Crystal; Symmetry; System; Functional; Remark; Result
RbCuFCl2(100) surface; I4/mcm, tetragonal; 7.3 Å thick layer; r²SCAN; -; workfunction 6.35 eV
Ga2AlBN4; P-42m, tetragonal; point defect In_B, 1 out of 4; r2SCAN+SOC; -; "calculated max. energy gap near E_F 2.868 eV; calculated HOMO-LUMO gap 2.868 eV"
V-Ru-Rh-Zn compound VRuRhZn; F-43m, cubic; -; r²SCAN; -; cell length a 5.961 Å
Ga4N3P(11-20) surface; R3m, rhombohedral; 6.7 Å thick layer; PET-OMat-S (machine-learned potential); -; E_surf 0.84 J m-2
Y-Ag-In compound Y3Ag2In; P4/mmm, tetragonal; (101) slab, 10.3 Å thick layer; HSE; -; calculated band gap 0.00 eV
SnGeB4O6F4; Cm, monoclinic; -; rev-vdW-DF2; -; ΔE_f -2.46 eV/atom
magnesium nitride (Mg3N2); P6_3/mmc, hexagonal; (10-10) slab, 9.0 Å thick layer; GGA-PBEsol; -; E_surf 1.36 J m-2
Hf2Zr2S5Te3; -; two-dimensional crystal; GGA-PBEsol; -; workfunction 5.17 eV
Hf2CSe; P63/mmc; neutral Se-on-C antisite, 32-atom cell, from the pure elements; GGA-PBEsol; -; formation energy E_f 2.34 eV
V-Cu compound VCu2; I4/mmm, tetragonal; (100) slab, 8.8 Å thick layer; GGA-PBEsol; -; magnetic moment 0.11 Bohr magnetons per atom
Cr-Co-Pt compound CrCoPt2; I4/mmm, tetragonal; -; PBEsol+DMFT; not the ground state; "maximum dynamically screened moment of a d shell in the paramagnetic state 2.996 μB; largest instantaneous d-shell magnetic moment 3.401 μB"
Co-Cu compound CoCu; R-3m, rhombohedral; (0001) slab, 16.4 Å thick layer; r²SCAN; -; magnetic moment 0.89 Bohr magnetons per atom
W4MoGe5Si5; Cm, monoclinic; point defect V_Si[0] (site 3 of 5), simulation box of 30 atoms; r²SCAN; -; "average outward movement of the atoms coordinating the defect site -0.024 Å; largest displacement magnitude among host-lattice atoms 0.223 Å"
Heusler FeCo2Ga; -; point defect Hf_Ga, 1 out of 8; r²SCAN; -; energy of substitution 0.35 eV
yttrium hafnium oxide (Y2HfO5); Cmcm, orthorhombic; (001) slab, 16.1 Å thick layer; vdW-DF-C09; -; ionization potential (IP) 4.32 eV
cesium tantalum bromide (Cs2TaBr6); Fm-3m, cubic; (110) slab, 15.1 Å thick layer; r2SCAN+SOC; -; workfunction 3.85 eV
Zr2Ge3SiN8; Imm2, orthorhombic; point defect V_N[0] (next to 3 Ge), relative to the pure elements, supercell of 28 atoms; vdW-DF3-opt2; doubtful: it includes the strain energy of another functional's geometry; formation energy E_f 1.22 eV
In4Ga2P5As; Pm, monoclinic; point defect V_Ga[0] (next to 4 P), simulation box of 24 atoms; HSE; doubtful: the moment doesn't fit the electron count, so bands are partly filled on this k-mesh; "calculated max. energy gap near E_F 0.892 eV; calculated HOMO-LUMO gap 0.000 eV; net spin magnetisation per cell 1.25 μB; largest atomic spin magnetic moment 0.319 μB"
gold indium antimonide (Au3InSb2); I4/mmm, tetragonal; (110) slab, 8.4 Å thick layer; LDA; doubtful: it includes the strain energy of another functional's geometry; E_surf 0.70 J m-2
yttrium palladium zinc silicide (Y3PdZn3Si2); P31m, trigonal; point defect V_Zn[0], relative to the pure elements, supercell of 27 atoms; LDA; doubtful: it includes the strain energy of another functional's geometry; formation energy E_f 1.81 eV
U-Rh-Al compound URhAl; P-62m, hexagonal; point defect Ni_Rh (next to 6 Al and 3 U), 1 out of 9; r²SCAN; -; "DOS within ~0.4 eV of E_F 1.103 states/eV per atom; electron spin polarization in an energy window around E_F 44.65 %; net spin magnetisation per cell 20.77 μB; largest atomic spin magnetic moment 2.102 μB"
Hf-Mn-Rh compound Hf5MnRh4; P4/mmm, tetragonal; -; GGA-PBEsol; -; bulk modulus B 191 GPa
Ti6CN2; P42/mnm; (001) surface, 4.6 Å film; r²SCAN; -; DOS within ~0.2 eV of E_F 1.058 states/eV per atom
calcium silver indium selenide (Ca2AgInSe4); I-42m, tetragonal; -; N12; -; calculated band gap 1.40 eV